DFT results

Calculations on diffusion of interstitial Ag in MoC (molybdenum monocarbide) (P-6m2) with r²SCAN yield a Bader charge of Ag (in the lowest state) of -0.28 e, a magnetic moment of Ag (in the lowest state) of 0 μB, a relaxation volume (in the lowest state) of 20.1 Å³, a shortest Ag-C distance (in the lowest state) of 2.05 Å and a shortest Ag-Mo distance (in the lowest state) of 2.34 Å.

With ωB97M-V//ωB97X-D3(BJ), we obtain for the gas-phase protolysis ScCp2Cl + HI → ScCpClI + CpH (remark: this method missed its lab check on transition metals' reaction enthalpies) a reaction enthalpy at 298 K of 10.9 kJ/mol, a Gibbs energy of reaction at 100 °C and 1 bar of -3.5 kJ/mol, a Gibbs energy of reaction at 200 °C and 1 bar of -6.9 kJ/mol, a Gibbs energy of reaction at 300 °C and 1 bar of -10.0 kJ/mol and a Gibbs energy of reaction at 400 °C and 1 bar of -13.0 kJ/mol.

With r²SCAN, we obtain for an O atom (bonded to 1 Ga and 2 Zn; 2.35 Å from the defect) at an O vacancy holding two H (charge +2; as one H on metal and a hydroxyl; the missing O was bonded to 1 Ga and 2 Zn; nearest metals Ga at 1.9 Å, Zn at 2.0 Å, Zn at 2.5 Å, Ga at 3.3 Å and Zn at 3.4 Å) in amorphous oxide with a metal composition of In:Ga:Zn = 1:1:2 (remark: not checked against measurements; a learned potential made the glass; without the cell's charged background, about 0.2 eV higher per unit of positive charge; with the core hole its sign may differ) an initial-state O 1s binding-energy shift (relative to its element's mean in the defect-free film) of 0.49 eV and an initial-state O 1s binding-energy shift (relative to the same atom without the defect) of 0.70 eV.

Calculations on Sn(N(CH3)2)4 + BH3 → SnH(N(CH3)2)3 + BH2N(CH3)2 (gas phase) with transition-state theory with Eckart tunneling on r²SCAN-D4//ωB97X-D3(BJ) (remark: not checked against measurements; in ωB97M-V at 300 °C it's limited by collisions, so only an upper bound; overstated, as the saddle lies below the reactants) yield a log10 of the rate constant in cm³ molecule⁻¹ s⁻¹ (100 °C, high-pressure limit) of -9.2, a log10 of the rate constant in cm³ molecule⁻¹ s⁻¹ (200 °C, high-pressure limit) of -9.2, a log10 of the rate constant in cm³ molecule⁻¹ s⁻¹ (300 °C, high-pressure limit) of -9.1 and a log10 of the rate constant in cm³ molecule⁻¹ s⁻¹ (400 °C, high-pressure limit) of -9.1.

With PBE0-D3(BJ)//ωB97X-D3(BJ), we obtain for the gas-phase dissociative ionization e⁻ + HfBr(NMe2)3 → HfBr(NMe2)2 + NMe2⁺ (rearranged) + 2 e⁻ (remark: not checked against measurements) a thermochemical threshold energy at 0 K of 9.96 eV.

Calculations on a Zn adatom on Rh(111) with RPBE (remark: the same calculation in r2SCAN+rVV10 missed its lab check on barriers) yield a hopping diffusion barrier in the easiest direction of 0.084 eV.

Calculations on an O atom (bonded to 1 In, 1 Ga and 1 Zn; 3.37 Å from the defect) at interstitial H (charge -1; as a hydroxyl; nearest metals Ga at 2.2 Å, Zn at 2.4 Å, Zn at 2.5 Å, Ga at 2.5 Å and Zn at 2.6 Å) in amorphous In-Ga-Zn oxide (In:Ga:Zn = 1:2:1) with r²SCAN (remark: such values missed their lab check; a learned potential made the glass; metals trap two of the electrons, and in HSE06 such forms are almost never as stable as charge +1; includes a lasting rearrangement of the glass) yield a quadrupole coupling C_Q of ¹⁷O of 5.41 MHz and a field-gradient asymmetry η of 0.34.

Calculations on one impact of a neutral 75 eV Ar atom on bare Ru(0001) (incident along the normal, aimed at a point 0.1 Å from the highest Ru atom, on a line that passes 0.10 Å from Ru at the top and 1.48 Å from Ru 2.0 Å below the top, slab at 0 K, depths below the host's highest atom, negative above it) with r²SCAN molecular dynamics (remark: one trajectory, not a mean) yield a distance from the projectile to its nearest atom (at 0.7 fs) of 4.12 Å, a distance from the projectile to its nearest atom (at 4.1 fs) of 3.47 Å, a distance from the projectile to its nearest atom (at 7.5 fs) of 2.82 Å, a distance from the projectile to its nearest atom (at 10.9 fs) of 2.17 Å, a distance from the projectile to its nearest atom (at 14.5 fs) of 1.54 Å and a distance from the projectile to its nearest atom (at 17.8 fs) of 1.20 Å.

With RPBE, we obtain for a single Zr adatom at an A step (with a square microfacet) of Os(0001) an energy at the step's foot relative to the terrace of -1.242 eV.

With r²SCAN+rVV10, we obtain for a (0001) slab in vacuum with 3 cation layers cleaved from bulk wurtzite GaN (space group P6_3mc) (2×2 supercell, 3 OH⁻ adsorbed on the positive surface and as many H⁺ on the negative surface per 35 Å² cell) (remark: not checked against measurements) a change from the bulk in the spacing between cation layers 1 and 2 (counted from the polarization's positive face) of 8.4 % and a change from the bulk in the spacing between cation layers 2 and 3 (counted from the polarization's positive face) of -0.1 %.

Calculations on a Ga atom (bonded to 4 O; 2.62 Å from the defect) at an O vacancy holding two H (charge 0; as two H on metals; the missing O was bonded to 3 Ga; nearest metals Ga at 1.9 Å, Ga at 2.3 Å, Ga at 2.7 Å, Ga at 3.0 Å and Ga at 3.3 Å) in In-Ga-O in the amorphous phase (In:Ga at. ratio 1:2) with r²SCAN (remark: not checked against measurements; a learned potential made the glass; includes a lasting rearrangement of the glass; with the core hole its sign may differ) yield an initial-state Ga 1s binding-energy shift (relative to its element's mean in the defect-free film) of -0.25 eV and an initial-state Ga 1s binding-energy shift (relative to the same atom without the defect) of 0.07 eV.

With HSE06 on r²SCAN+rVV10 geometries, we obtain for polar orthorhombic (Pca21) Hf0.5Zr0.5O2 with Y on 12.5% of the cation sites and compensating vacancies on 3.12% of the O sites ((111) film at 0% biaxial strain, one quasi-random Hf14Zr14Y4O62 cell, uniform polarization reversal with oxygen crossing the cation planes, through Pbcm) (remark: not checked against measurements) a switching barrier of 194.6 meV per formula unit.